Formula	Space group	Case	Functional	Remark	Result
otherwise clean Si(001)-2×1 with one Ge atom occupying the closest equivalent top site that is not bonded to the site	-	reaction SiH2Cl* → SiH2* + Cl* (decomposition of an adsorbed fragment; the group's Cl moves to a surface Si atom that is three or more bonds from its site, and its Si atom bonds to a surface Si atom that is two bonds from its site) at the two atoms of one dimer (Si-SiH2Cl and Si-Cl), 2.36 nm² supercell	RPBE//r2SCAN+rVV10	not checked against measurements; the path was followed in a higher electronic state	reaction energy -0.32 eV
gaseous P(OH)3	-	-	PBE0-D3(BJ)	-	shortest P-O distance (centre to ligand) 1.611 Å; longest P-O distance (centre to ligand) 1.645 Å; intrinsic atomic orbital charge on the central P 1.26 e; Bader charge on the central P 2.30 e
ZrO2:Ti (Pca2₁, Ti on 6.25% of cation sites)	-	(001) film, biaxial strain ε = +1%, one quasi-random cation arrangement in a Zr30Ti2O64 cell	r2SCAN+rVV10	not checked against measurements	mean static permittivity (at fixed strain) 28.4; static permittivity normal to the film (at fixed strain) 31.0; mean optical permittivity 5.14; static permittivity along the long axis a (at fixed strain) 22.9; static permittivity along b (at fixed strain) 31.2; static permittivity along the polar axis c (at fixed strain) 31.0
initially bare TiN(100) after substitution of 8.4 N/nm² by O	-	reaction N(surface) + H2O(g) + 1/2 H2(g) → O(surface) + NH3(g), 0.71 nm² supercell	r2SCAN+rVV10	not checked against measurements	mean reaction energy (from zero up to this coverage) -0.29 eV; mean reaction energy (from 5.6 per nm² up to this coverage) 0.03 eV
NH2/NH3-terminated AlN(0001) (3:1, one adsorbate on each top Al atom)	-	F atom (in C4HF5; bonded to C; F-C 1.32 Å; one of 2 alike) of reacted hexafluorobutadiene (split into C4HF5 (with H from the slab, on N) and F (with no bond to the surface)), coverage 1.00 × 10¹⁴ cm⁻²	r2SCAN ΔSCF on r2SCAN+rVV10 geometries	its lab check passed, but had no case like this; the slab has an unscreened polarization field; the slab's own field lowers the top's lines by roughly 0.55 eV against the substrate's; other products may be lower	core-level F 1s binding energy (from the vacuum level of the adsorbate-free surface, calibrated to one measured line) 691.92 eV
IrSiY	Pnma	structure optimized with r2SCAN, axes chosen so that c > a > b	r2SCAN + Boltzmann transport with a constant relaxation time	this method missed its lab check on Hall coefficients for a constant mean free path; the mean Hall coefficient's sign depends on the scattering that is assumed	ordinary weak-field Hall coefficient at 295 K (negative if electron-like) (field along a) 2.89 ×10⁻¹⁰ m³/C; ordinary weak-field Hall coefficient at 295 K (negative if electron-like) (field along b) 1.64 ×10⁻¹⁰ m³/C; ordinary weak-field Hall coefficient at 295 K (negative if electron-like) (field along c) -3.17 ×10⁻¹⁰ m³/C; ordinary weak-field Hall coefficient at 295 K (negative if electron-like) (averaged over directions) 0.452 ×10⁻¹⁰ m³/C
α-cristobalite SiO2(101) with 4.9 single silanols per nm²	-	reaction O-H* + VOCl3 → O-VOCl2* + HCl (first ligand exchange), 1.63 nm² cell	r2SCAN+rVV10	-	length of the new V-O bond in the product 1.74 Å
reaction Mo((CH3)3CN)(N(CH3)2)2* → Mo(N(CH3)2)2* + (CH3)3CN* on Si-terminated Mo3Si(110)	-	-	RPBE//rev-vdW-DF2	this method puts whole depositions too far uphill	reaction energy (each species adsorbed separately) -0.40 eV
gas-phase reaction Zr(tBu)4 → ZrH(tBu)3 + Me2C=CH2	-	-	ωB97M-V//PBE0-D3(BJ)	not checked against measurements	activation enthalpy at 298 K (one step) 137.7 kJ/mol; Gibbs energy of activation at 298 K and 1 bar (one step) 139 kJ/mol; Gibbs energy of activation at 500 K and 1 bar (one step) 139 kJ/mol; Gibbs energy of activation at 700 K and 1 bar (one step) 140 kJ/mol
gas-phase dissociation Ti(iPr)Cl3⁻ → TiCl3 + iPr⁻	-	-	ωB97M-V//ωB97X-D3(BJ)	not checked against measurements	dissociation energy at 0 K 4.55 eV
CH3OH adsorbed on Si-terminated IrSi(011) (axes b < a < c)	-	-	rev-vdW-DF2	-	zero-point energy change on adsorption 0.05 eV; net Bader charge on the adsorbate -0.06 e; work function change on adsorption (one adsorbate per 1.57 nm²) -0.60 eV; highest harmonic wavenumber of the adsorbate 3285 cm-1
amorphous oxide with a metal composition of In:Ga:Zn = 4:2:3	-	O atom (of a hydroxyl; neighbours Zn at 2.09 Å (which has 5 O), In at 2.18 Å (6 O), In at 2.34 Å (6 O); H at 0.994 Å; 0.99 Å from the defect) at interstitial H (charge +1; as a hydroxyl; nearest metals Zn at 2.3 Å, In at 2.6 Å, In at 2.6 Å, Zn at 2.6 Å and In at 3.0 Å)	HSE06 on r2SCAN geometries	such values missed their lab check; a learned potential made the glass; the structure isn't a minimum in HSE06; includes a lasting rearrangement of the glass	quadrupole coupling C_Q of ¹⁷O -4.64 MHz; field-gradient asymmetry η 0.33
gaseous Te(SH)	-	name: (sulfanyl)tellurium	r2SCAN-D4//ωB97X-D3(BJ)	not checked against measurements; a ground state's spin is unsure	adiabatic ionization energy 8.47 eV
aqueous conversion of [Fe(NH3)(OH)(H2O)3]⁺ (trigonal bipyramidal, quintet) to [Fe(NH3)(OH)(H2O)4]⁺ (octahedral, quintet)	-	any H2O consumed or released counted as liquid water	LC-ωPBE-D3(BJ)/SMD//B3LYP-D4 with no outer waters	not checked against measurements	standard Gibbs energy change at 25 °C 8.2 kJ/mol
gas-phase reaction Si3H8 → SiH(SiH3)2 + H	-	-	ωB97M(2)//PBE0-D3(BJ)	-	bond dissociation enthalpy at 298 K 363.9 kJ/mol
gaseous TaH⁺	-	quartet, cation of: tantalum monohydride	PBE0-D3(BJ)//ωB97X-D3(BJ)	the doublet is spin-contaminated, so the true gap may differ much	electronic energy of the doublet relative to the quartet 0.42 eV
La-substituted anatase TiO2 with 2 La on the Ti sublattice and 1 vacancy on the O sublattice per 8 f.u.	-	relaxed to zero stress, lowest-energy configuration sampled, SG P1	DD-PBE0 on r2SCAN+rVV10 geometries	not checked against measurements; the anatase cell is probably only metastable; the anatase cell is partly reconstructed	calculated band gap 4.34 eV
aqueous cleavage of the Si-F bond of Si(OSiH3)2(OH)-F (a cluster model of fluorinated SiO2) by OH⁻	-	explicit solvation by 3 further H2O, 1 mol dm⁻³ etchant, by an associative mechanism	ωB97M-V/C-PCM//B3LYP-D4	this method missed its lab check	Gibbs energy barrier at 25 °C (largest rise from the reactants or any minimum reached first) 51.8 kJ/mol; log10 of the Eyring rate per bond in s⁻¹ (25 °C, 1 mol/L of etchant) 3.7
the Σ3 (77-8)/(-1-14)[1-10] asymmetric tilt grain boundary in bcc Ta	-	-	DFT (r2SCAN)	not checked against measurements	work of separation to the crystal's plain, relaxed faces 5.34 J/m²; work of cleaving the perfect crystal on the boundary's planes 5.87 J/m²
an adlayer of iPr-amd on Ni(111)	-	1.32 nm² cell, iPr-amd: N,N'-diisopropylacetamidinate	optB88-vdW//rev-vdW-DF2	not checked against measurements; the surface itself rearranges; at best metastable in rev-vdW-DF2; a forced packing, past saturation	mean formation energy per adsorbate (3.0 per nm², against CH4(g), NH3(g) and H2(g)) 7.28 eV
t-phase (P42/nmc) HfO2 with Gd and Ti dopants on 6.25% and 3.12% of the cation sites and compensating vacancies on 1.56% of the O sublattice	-	0 GPa, Hf29Gd2TiO63 quasirandom supercell, single configuration	DFT-LDA	not checked against measurements	shortest edge of the pseudocubic cell 5.034 Å; middle edge of the pseudocubic cell 5.034 Å; longest edge of the pseudocubic cell 5.082 Å
splitting of chemisorbed CoCl2 into adsorbed CoCl and a chlorine adatom on Si-terminated CoSi2(111)	-	-	rev-vdW-DF2	this method puts whole depositions too far uphill	reaction energy (each species adsorbed separately) -0.06 eV
dimerized Si(100) slab (2×1 reconstruction, one terminal H per dimer atom)	-	band of the C-C stretch of CH3 bonded to C (mixed with the rock of CH3 bonded to N; rock of CH3 bonded to C; one mode per cell) at the reacting site after the step Si-H* + Hf(NEtMe)4 → Si-NEtMe* + HfH(NEtMe)3, 1.2 nm² surface cell	r2SCAN+rVV10	not checked against measurements; this method's intensities are noisy on Si and Ge, and weak ones by twofold or more; the product may have lower forms	infrared intensity (per cell, field normal to the surface) 18 km/mol
gaseous Ta(NtBu)Br2⁺	-	singlet, cation of: dibromo(tert-butylimido)tantalum	ωB97X-D3(BJ)	-	Hirshfeld charge on the Ta atom 0.90 e; Hirshfeld charge on the tert-butylimido ligand 0.04 e; Hirshfeld charge on each Br atom 0.03 e